First-principles data

Crystal & System & Functional & Remark & Si 2p3/2 BE (vs. E$_{vac}$ of the adsorbate-free surface, one-point calibration to experiment) [eV] & Silicon 2p3/2 core-electron binding energy shift (ΔCEBE) from the same level in the substrate [eV] \\
\hline
dried amorphous SiO2, with strained, exposed Si and 1.4 free OH per nm² & surface Si atom (bonded to 3 O, and to O of the adsorbate; 0.9 Å below the adsorbate-free surface's top heavy atom) beside reacted H2O (split into OH (on Si) and H (on O)), coverage 0.69 per nm² & HSE06 ΔSCF on r2SCAN+rVV10 geometries & its lab check passed, but had no case like this; one small patch, and a learned potential made the glass; the surface is metastable, as it has a lower form; other products may be lower & 109.06 & 0.21 \\